silver zinc gallium telluride (AgZnGaTe3) [C2221, no. 20] by r²SCAN+rVV10 → bulk modulus B 50 GPa
Gd8Lu4Al17Si3O45N3 [P1] by r²SCAN → bulk modulus B 188 GPa
chromium zirconium nitride (Cr4ZrN5) [C2/m, no. 12] by r²SCAN → bulk modulus B 245 GPa
Hf-Ni-Pd-Pt compound Hf2Ni2Pd3Pt [Cm, no. 8] by r²SCAN → bulk modulus B 205 GPa